{"formula": "Ba5Si8O21", "sg": "No. 15", "xc": "r²SCAN0", "electronic permittivity": 2.52, "lowest optical vibration at Γ [cm⁻¹]": -55, "highest vibration at Γ, with the longitudinal shift [cm⁻¹]": 1237}
{"formula": "Ga10NiY3", "sg": "No. 47", "case": "(010) slab, no spin", "xc": "r2SCAN", "surface energy [J/m2]": 1.19}
{"formula": "ScInO3", "sg": "P63cm", "xc": "a learned potential, harmonic, on a structure that the potential relaxed and DFT didn't", "lowest optical phonon at Γ (negative if imaginary) by a learned potential [cm⁻¹]": 74, "highest phonon at Γ without the LO shift by a learned potential [cm⁻¹]": 701, "lowest phonon among the waves that double the cell (negative if imaginary) by a learned potential [cm⁻¹]": 49, "most imaginary phonon (negative, or 0 if there is none) by a learned potential [cm⁻¹]": 0, "top of the phonon spectrum by a learned potential [cm⁻¹]": 746, "mean phonon frequency by a learned potential [cm⁻¹]": 352}
{"formula": "CdAg2SiTe2Se2", "sg": "No. 5", "xc": "ensemble Monte Carlo (on r²SCAN's valleys corrected by HSE06)", "fall of the electrons' velocity between the field of its maximum and twice that field [%]": 27, "maximum drift velocity of electrons [10⁷ cm/s]": 1.39, "field at which electrons reach 90% of their maximum velocity [kV/cm]": 12, "electron mobility along the field by Monte Carlo [cm²/(V s)]": 1200, "field at the electrons' peak velocity [kV/cm]": 16, "mean energy of electrons at 20 kV/cm [eV]": 0.288}